tetragonal (P42/nmc) Hf0.5Zr0.5O2 with Ca on 3.12% of the cation sites and W on 3.12% of the cation sites, stress-free, one quasi-random Hf15Zr15CaWO64 cell by r²SCAN+rVV10 → Born effective charge Z* of Ca (average) 2.51 e, Born effective charge Z* of Hf (average) 5.33 e, Born effective charge Z* of Zr (average) 5.40 e, Born effective charge Z* of W (average) 6.15 e, Born effective charge Z* of O (average) -2.65 e